Calculations on Ba₂SrSTeSe in Pm with r2SCAN meta-GGA yield an average bond length from Ba to its 6 closest atoms of 3.312 Å and an average bond length from Sr to its 6 closest atoms of 3.279 Å.